the gas-phase dissociative ionization e⁻ + Ir(allyl)(CO)2 → Ir(allyl)(CO) + CO⁺ + 2 e⁻ by r2SCAN-D4//ωB97X-D3(BJ) (remark: not checked against measurements) → thermochemical threshold at 0 K 16.63 eV
gas-phase dissociative ionization e⁻ + Rh(MeCp)(C2H4)2 → Rh(MeCp)(C2H4) + C2H4⁺ + 2 e⁻ by PBE0-D3(BJ)//ωB97X-D3(BJ) (remark: not checked against measurements) → thermochemical threshold at 0 K 11.91 eV
gas-phase dissociative ionization e⁻ + RuCpH(CO)2 → RuCp(CO)2 + H⁺ + 2 e⁻ by PBE0-D3(BJ)//ωB97X-D3(BJ) (remark: not checked against measurements) → thermochemical threshold at 0 K 16.70 eV
the gas-phase dissociative electron attachment e⁻ + HfBr(NMe2) → Hf(NMe2) + Br⁻ by ωB97M-V//ωB97X-D3(BJ) (remark: not checked against measurements; the spin-orbit correction may lower a closed shell slightly too much) → thermochemical threshold at 0 K 1.23 eV
the gas-phase ion-pair formation e⁻ + RhCl(CO) → Rh(CO)⁺ + Cl⁻ + e⁻ by PBE0-D3(BJ)//ωB97X-D3(BJ) (remark: not checked against measurements; a ground state's spin is unsure) → thermochemical threshold at 0 K 7.68 eV
dissociative electron attachment to gas-phase PCl2Br yielding PCl2⁻ + Br by PBE0-D3(BJ)//ωB97X-D3(BJ) (remark: not checked against measurements) → thermochemical threshold at 0 K 1.14 eV
gas-phase dissociative electron attachment e⁻ + MeNHNH2 → CH3NNH2⁻ + H, parent molecule: methylhydrazine by ωB97M-V//ωB97X-D3(BJ) (remark: not checked against measurements) → thermochemical threshold at 0 K 3.45 eV
gas-phase dissociative ionization e⁻ + ZrCl2(NEt2) → ZrCl(NEt2) + Cl⁺ + 2 e⁻ by B2GP-PLYP-D3(BJ)//ωB97X-D3(BJ) (remark: not checked against measurements; a ground state's spin is unsure) → thermochemical threshold at 0 K 18.35 eV
process e⁻ + TaO(NH2)2 → TaO(NH2)⁻ + NH2 (DEA, gas phase) by B2GP-PLYP-D3(BJ)//ωB97X-D3(BJ) (remark: not checked against measurements) → thermochemical threshold at 0 K 3.67 eV
the gas-phase dissociative electron attachment e⁻ + SnMeBr3 → SnMeBr2 + Br⁻ by r2SCAN-D4//ωB97X-D3(BJ) (remark: not checked against measurements) → thermochemical threshold at 0 K -0.18 eV
gas-phase dissociative ionization e⁻ + MoCl5(NMe3) → MoCl5⁺ + NMe3 + 2 e⁻ by ωB97M-V//ωB97X-D3(BJ) (remark: not checked against measurements; far from the other functionals) → thermochemical threshold at 0 K 10.36 eV
gas-phase dissociative electron attachment e⁻ + GeHMeCl → GeHCl + CH3⁻ by B2GP-PLYP-D3(BJ)//ωB97X-D3(BJ) (remark: not checked against measurements) → thermochemical threshold at 0 K 1.81 eV